When N≡Ge3 in place of •Ge≡Ge3 near the (001) Ge/GeO₂ interface (1.5 Å into the Ge from interface 2) is calculated with r2SCAN (remark: one site in one model; not checked against measurements), the passivation reaction energy (negative if exothermic) exchanging atoms with N2 molecules and Ge (Fermi level at mid-gap of Ge) is 0.06 eV.